Computed values

formula, theory, remark, result
Ge29As22Sb19Te30 glass, r2SCAN with HSE06's shift, "a learned potential made the glass; this method failed a lab check: Tauc gap, between like materials", calculated optical band gap Eg from the Tauc plot 0.325 eV
Ca67Zr20P13 glass, r2SCAN meta-GGA, a learned potential made the glass, dens. 2.354 g/cm^3; CN_avg 11.8; average bond length 3.622 Å; formation energy E_f -0.246 eV/atom
37La2O3·63ZrO2 glass, r2SCAN meta-GGA, a learned potential made the glass, static dielectric constant ε0 26.1
66.7SiO2·22Al2O3·11.3Y2O3 glass, r2SCAN+rVV10, a learned potential made the glass, dens. 3.027 g/cm^3; elastic modulus 89.7 GPa; mean cationic coordination number ⟨CN⟩ 4.54; average bond length 1.850 Å; formation energy E_f -3.18 eV/atom
B0.38Si0.32Al0.3O1.107N0.369 glass, r2SCAN with HSE06's shift, a learned potential made the glass, calculated optical band gap Eg from the Tauc plot 6.00 eV; optical constant n at 633 nm 1.647
Ga13Ge19S68 glass, a learned potential, -, dens. 2.687 g/cm^3; number density (ρN) 36.24 atoms/nm³; ⟨CN⟩ 2.701
50ZnO·30SiO2·10GeO2·10WO3 glass, r2SCAN+rVV10, a learned potential made the glass, dens. 4.609 g/cm^3; elastic modulus 74.4 GPa; mean cationic coordination number ⟨CN⟩ 4.30; average bond length 1.849 Å; formation energy E_f -2.18 eV/atom
Al0.5Si0.28Y0.12B0.1O0.998N0.428 glass, r2SCAN with HSE06's shift, a learned potential made the glass, calculated optical band gap Eg from the Tauc plot 4.86 eV; optical constant n at 633 nm 1.780